orthorhombic K₃TaNb₂O₉ in Cmmm by MACE-MPA-0 (machine-learned potential) -> formation energy from the elements -2.67 eV atom⁻¹
Hf4N3 in I4/mmm, (100) surface, 9.0 Å film by r2SCAN -> surface formation energy 1.71 J/m²
α-quartz GeO₂, (0001) slab, film thickness 5.7 Å by PBE0@PBE -> CBM depth below vacuum 5.51 eV
rhombohedral SnGeSeTe in R3m, neutral Vac_Se, supercell size: 28 atoms by HSE06 -> calculated largest gap near E_F 0.451 eV, calculated energy separation between the highest filled and lowest empty states 0.190 eV
triclinic Sb₄Se₃Te₃ in P-1, Si_Sb (site 1 of 2), on 1 of 12 sublattice sites by r2SCAN+rVV10+SOC (remark: doubtful: it includes the strain energy of another functional's geometry) -> substitution energy E_sub 0.74 eV
tetragonal Mo₃MnAl₂ in P4mm by MACE-MPA-0 (machine-learned potential) -> VRH shear modulus G 72.89 GPa, E_Hill 192.7 GPa, single-crystal elastic constant C11 280.9 GPa, single-crystal elastic constant C12 145.2 GPa, single-crystal elastic constant C13 136.5 GPa, single-crystal elastic constant C33 231.6 GPa
In2Ga3AlAsP5 in Cm by GFN1-xTB (tight binding) -> compression modulus 70 GPa
rhombohedral TiMn₂B₆ in R-3m, neutral Vac_B, supercell size: 36 atoms by PBE -> mean outward NN displacement Δr around the defect -0.042 Å, maximum change in position of a host atom 0.071 Å